Q: What does HSE06 give for Pt on the Zn site in zinc monoxide (charge +1, spin 1/2, about Cs symmetry, nucleus: Zn with 4 O at 1.96 to 2.01 Å, 3.05 Å from the atom with the most spin, mean of 2 alike) (remark: the isotropic part lacks core polarization)?
A: The ⁶⁷Zn Fermi contact parameter a is -7.34 MHz and the axial hyperfine parameter b(⁶⁷Zn) (where A∥ = a + 2b) is -0.68 MHz.

Task: estimate the ωB97M-V/SMD//B3LYP-D4 with no outer waters result for the aqueous [TiO(NH3)(H2O)4]²⁺ ion (octahedral, singlet).
Answer: E_HOMO -12.166 eV, LUMO energy (may be a diffuse state) -0.048 eV, continuum solvation energy -948.2 kJ/mol and electric dipole moment μ (centre-of-mass origin) 9.86 D

Task: estimate the ωB97M-V//r2SCAN+rVV10 result for the reaction Ga* + F* + Sn(acac)2(g) → Ga(acac)* + SnF(acac)(g) at a top Ga atom (originally bonded to 3 N and 3 F) on GaN(0001), with three F for every four top Ga atoms (1.40 nm² cell) (remark: not checked against measurements; the polar slab has an unscreened field).
Answer: ΔE_rxn for the ligand-uptake step -1.90 eV

Task: estimate the ωB97M-V//r2SCAN+rVV10 result for the reaction O-H* + HfI4 → O-HfI3* + HI at a full inhibitor layer of ethanol (bound by EtOH + OH* → C2H5O* + H2O; 5.9 per nm²) on a-HfO2 with a surface OH coverage of 6.7 per nm² (1.19 nm² cell) (remark: not checked against measurements; one patch of a glass that a learned potential made; the separated products may be too high).
Answer: ΔE_rxn (separated reactants → separated products) -0.77 eV

Task: estimate the HSE06 on r2SCAN geometries result for an O atom (neighbours Ga at 1.82 Å (which has 3 O), In at 2.09 Å (5 O), In at 2.14 Å (5 O); 3.21 Å from the defect) at an O vacancy holding one H (charge 0; as H on metal; the missing O was bonded to 1 Ga and 2 Zn; nearest metals Ga at 1.7 Å, Zn at 1.8 Å, Zn at 1.8 Å, In at 3.1 Å and Zn at 3.5 Å) in underdense amorphous InGaZnO4 of density 5.24 g/cm³ (remark: not checked against measurements; a learned potential made the glass; it may ionize in a larger cell; this form is never the stable one in HSE06).
Answer: isotropic hyperfine interaction constant of the ¹⁷O nucleus -37.2 MHz, principal ¹⁷O HFCC (smallest in magnitude) -29.6 MHz, ¹⁷O hyperfine tensor eigenvalue of second-largest magnitude -30.1 MHz and principal ¹⁷O HFCC (largest in magnitude) -52.0 MHz

Task: estimate the r2SCAN on r2SCAN+rVV10 geometries result for an O atom (in C5H7O; bonded to C, and to Ta of the surface) of reacted acetylacetone (enol) (split into C5H7O (on Ta) and OH (on Ta)) on structurally distorted (100)-oriented cubic TaN with a bare surface (coverage 0.65 per nm²) (remark: the thin slab distorts; the surface is metastable, as it has a lower form; other products may be lower).
Answer: ground-state partial charge on O from Bader analysis -1.24 e, Bader charge of O with the core hole (hole charge included) -0.77 e and change in adsorbate Bader electron population from the ground state to the core-hole state (overestimates electron transfer) 0.80

Task: estimate the r2SCAN-D4//ωB97X-D3(BJ) result for LaS(g) + e⁻ → La(g) + S⁻(g) (remark: not checked against measurements; includes a large, rough spin-orbit shift; an atom's spin-orbit lowering may be too small).
Answer: 0 K thermochemical limit for the reaction 3.58 eV

Task: estimate the scalar-relativistic CCSD(T) result for the antimony–cesium neutral-atom pair in isolation (lowest electronic state found, head-on collision, by centre-of-mass energy) (remark: not checked against measurements).
Answer: apsis of the collision at 1 eV 2.567 Å, apsis of the collision at 3 eV 2.286 Å, apsis of the collision at 10 eV 1.966 Å, apsis of the collision at 30 eV 1.660 Å, apsis of the collision at 100 eV 1.315 Å and apsis of the collision at 300 eV 1.025 Å

Q: What does HISS give for an N vacancy near the interface of pseudomorphic Al0.25Ga0.75N on GaN(0001) (3.5 Å into the Al0.25Ga0.75N from interface 1, the Ga face, (0001), of GaN against Al0.25Ga0.75N, at a site bonded to 1 Al + 3 Ga) (remark: one site in one model; shallow levels aren't counted)?
A: The stable charge state q at EF = EV (GaN) is 3 e and the q (EF at GaN CBM) is -1 e.

Task: estimate the HSE06-D3//r2SCAN+rVV10 result for trisilylamine adsorbed on amorphous SiO2 with 4.1 OH per nm² (coverage 0.69 per nm², intact) (remark: the same calculation in r2SCAN+rVV10 missed its lab check; one small patch, and a learned potential made the glass; the surface is metastable, as it has a lower form).
Answer: energy of adsorption, negative when adsorption is favorable -0.92 eV

Q: What does ωB97M-V//PBE0-D3(BJ) give for the gas-phase reaction Al(CH3CH(CH2)CH3)2(N(CH3)2) → Al(CH3CH(CH2)CH3)(N(CH3)2)(CH3) + CH3CHCH2 (remark: not checked against measurements)?
A: The ΔHr(T = 298 K) is 79.0 kJ/mol.

Q: What does HSE06 on r2SCAN geometries give for an H atom (neighbours Ga at 1.79 Å (which has 4 O), Zn at 2.21 Å (4 O), In at 2.28 Å (5 O); nearest O at 2.48 and 2.54 Å) at an O vacancy holding one H (charge +1; as H on metal; the missing O was bonded to 2 In, 1 Ga and 1 Zn; nearest metals Ga at 2.0 Å, Zn at 2.2 Å, In at 2.4 Å, In at 2.6 Å and In at 2.8 Å) in amorphous multicomponent oxide with In, Ga and Zn cations in a mole ratio of 4:1:1 (remark: such values missed their lab check, which had only other elements; a learned potential made the glass)?
A: The ²H quadrupole coupling constant C_Q is 0.027 MHz and the asymmetry parameter of the nuclear quadrupole interaction is 0.31.